| Compound | Space group | Method | Mean interband ε2 from 800 to 2500 nm |
|---|---|---|---|
| Sr2NiCuN | P4/mmm | r²SCAN | 14 |
| tetragonal AuCuSn₂Sr | No. 119 | r²SCAN | 13 |
| tetragonal Mn₂Ti₃Zr | No. 123 | r²SCAN | 44 |
| Mg2Pd4Cu3 | C2/m | r²SCAN | 27 |
| Nb5Ge3 | P63/mcm | r²SCAN | 45 |
| tetragonal CuInNb | No. 107 | r²SCAN | 29 |
| rhombohedral Cu₂LaMg₂Sn₂ | No. 166 | r²SCAN | 17 |
| monoclinic AlLa₆Se₅ | No. 12 | r2SCAN+rVV10 | 13 |
| tetragonal MgPt₄Y₂Zn₃ | No. 115 | r²SCAN | 34 |
| monoclinic RhSbY₂ | No. 11 | r²SCAN | 25 |
| hexagonal Bi₅InNb₃ | No. 191 | r2SCAN+rVV10 | 30 |
| CuMg3O4 | Pm-3m | r²SCAN | 7.4 |
| CaCoRuC2 | I-4m2 | r²SCAN | 14 |
| tetragonal Pt₃ZnZr₂ | No. 99 | r²SCAN | 13 |
| VCrPd | P4/nmm | r²SCAN | 52 |
| monoclinic P₂SSc₆Se₃ | No. 12 | r²SCAN | 8.6 |
| orthorhombic Au₆CuZn₅ | No. 65 | r²SCAN | 14 |
| monoclinic Al₂Ba | No. 12 | r²SCAN | 19 |
| monoclinic AgPd | No. 12 | r²SCAN | 25 |
| monoclinic C₂SSe₂Y₆ | No. 12 | r²SCAN | 12 |
| monoclinic Ir₂Si₄Y₃ | No. 12 | r²SCAN | 29 |
| Chevrel-phase DyMo₆Se₈ | - | r²SCAN | 3.8 |
| tetragonal Al₅LaRu | No. 123 | r²SCAN | 27 |
| orthorhombic RhSiZr | No. 62 | r²SCAN | 25 |